At the rVV10 level, a neutral Te vacancy (2-fold site) in TaPtTe5 (P21/m) (28-atom cell) shows a density of states N(E) averaged over approximately EF ± 0.4 eV of 0.391 states/eV per atom. According to LDA, ZrMnRh2 (Fm-3m) has a density of states N(E) averaged over approximately EF ± 0.4 eV of 0.547 states/eV per atom, a spin polarization near the Fermi level of -25.71 % and a largest local spin magnetic moment μ_spin of 3.763 Bohr magnetons. According to optB88-vdW, C2HfN2Ti3 (P4/mmm, No. 123) has a density of states N(E) averaged over approximately EF ± 0.4 eV of 0.323 states/eV per atom. According to PBEsol+D3, a neutral vacancy on the Cu sublattice (10-fold site) in Cu2Te (Cmcm, No. 63) (36-atom cell) has a density of states N(E) averaged over approximately EF ± 0.4 eV of 0.403 states/eV per atom. According to PBEsol, a neutral Pt antisite on the Ga site (5-fold site) in Cu4Ga3PtY2 (P-4m2, No. 115) (30-atom cell) has a density of states N(E) averaged over approximately EF ± 0.4 eV of 0.511 states/eV per atom. At the r2SCAN+rVV10 level, a neutral vacancy on the B sublattice in B2FeNb2 (P4/mbm, No. 127) (30-atom cell) shows a density of states N(E) averaged over approximately EF ± 0.4 eV of 0.424 states/eV per atom, a spin polarization near the Fermi level of 8.73 %, a total spin magnetic moment of the cell of 11.32 Bohr magnetons and a largest local spin magnetic moment μ_spin of 2.336 Bohr magnetons. According to PBEsol, an O atom occupying a C lattice site in AlC2Nb4Zn (P-6m2, No. 187) (1 in 8) has a density of states N(E) averaged over approximately EF ± 0.4 eV of 0.462 states/eV per atom. At the vdW-DF3-opt2 level, a Re atom occupying a Co lattice site in CoV3 (Pm-3n, No. 223) (1 in 8) shows a density of states N(E) averaged over approximately EF ± 0.4 eV of 1.003 states/eV per atom. At the PBEsol level, a neutral vacancy on the N sublattice (next to 1 Hf and 5 Zr) in HfMoN6Zr4 (Pm, No. 6) (24-atom cell) shows a density of states N(E) averaged over approximately EF ± 0.4 eV of 0.396 states/eV per atom. At the HSE06 level, AgCo4Ti3 (C2/m, No. 12) shows a density of states N(E) averaged over approximately EF ± 0.4 eV of 0.469 states/eV per atom. According to r²SCAN, an As atom occupying a Sb lattice site in CuSbSe (P213, No. 198) (1 in 8) has a density of states N(E) averaged over approximately EF ± 0.4 eV of 0.461 states/eV per atom. At the PBEsol level, a neutral vacancy on the S sublattice (site 2 of 3) in BS5Y6 (C2/m, No. 12) (36-atom cell) shows a density of states N(E) averaged over approximately EF ± 0.4 eV of 0.334 states/eV per atom. According to PBEsol, a neutral vacancy on the Bi sublattice (site 2 of 2) in Bi3La6SbTe2 (C2/m, No. 12) (36-atom cell) (remark: doubtful: it relaxed to a cell whose proportions differ from the given one's by over 8%) has a density of states N(E) averaged over approximately EF ± 0.4 eV of 0.503 states/eV per atom. At the HSE06 level, a Si atom occupying a Ge lattice site (8-fold site) in Ca5Ge3O (Fmmm, No. 69) (1 in 12) shows a density of states N(E) averaged over approximately EF ± 0.4 eV of 0.428 states/eV per atom. According to LDA, Ce3S8Sn (Pm-3m, No. 221) has a density of states N(E) averaged over approximately EF ± 0.4 eV of 0.747 states/eV per atom. According to PBEsol, an Ag atom occupying a Ni lattice site in Co4NiSi5 (P4/m, No. 83) (1 in 4) has a density of states N(E) averaged over approximately EF ± 0.4 eV of 0.554 states/eV per atom, a spin polarization near the Fermi level of -2.80 %, a total spin magnetic moment of the cell of 2.76 Bohr magnetons and a largest local spin magnetic moment μ_spin of 0.186 Bohr magnetons. At the r2SCAN+SOC level, a Cd atom occupying an Al lattice site in L21 AlNbRu2 (1 in 8) shows a density of states N(E) averaged over approximately EF ± 0.4 eV of 0.241 states/eV per atom. At the r²SCAN level, a Sb atom occupying a Se lattice site in S3SeSnTi (Imm2, No. 44) (1 in 6) shows a density of states N(E) averaged over approximately EF ± 0.4 eV of 0.245 states/eV per atom. At the PBEsol level, a Sn atom occupying a Pb lattice site in LaPbPd (P31m, No. 157) (1 in 9) shows a density of states N(E) averaged over approximately EF ± 0.4 eV of 0.422 states/eV per atom. According to HSE06, an In atom occupying a Mg lattice site in CMgScZr2 (P4/mmm, No. 123) (1 in 8) has a density of states N(E) averaged over approximately EF ± 0.4 eV of 0.388 states/eV per atom. According to r²SCAN, Au substituting for Mg in Ba2MgAg7 (P-4m2) (1 in 4) has a density of states N(E) averaged over approximately EF ± 0.4 eV of 0.355 states/eV per atom. At the v2-sregTM level, a neutral vacancy on the Ti sublattice (6-fold site) in Al2C3Nb2Ti3 (R-3m, No. 166) (40-atom cell) shows a density of states N(E) averaged over approximately EF ± 0.4 eV of 0.334 states/eV per atom. At the M11-L level, Co substituting for Ru in L12 NbRu3 (Pm-3m) (16.7% Co) shows a density of states N(E) averaged over approximately EF ± 0.4 eV of 1.048 states/eV per atom. At the r2SCAN+SOC level, C8Hf5Zr3 (P3m1, No. 156) shows a density of states N(E) averaged over approximately EF ± 0.4 eV of 0.185 states/eV per atom.